Simulation summary

compound & space group & case & functional & substitutional energy [eV] \\
\hline
ScHf4N5 & C2/m & O substituting for N (site 1 of 3), 1 in 15 & DFT (r2SCAN) & -0.86 \\
B-Ta2O5 & C2/c & Sb substituting for Ta, 1 in 8 & DFT (r2SCAN) & 5.68 \\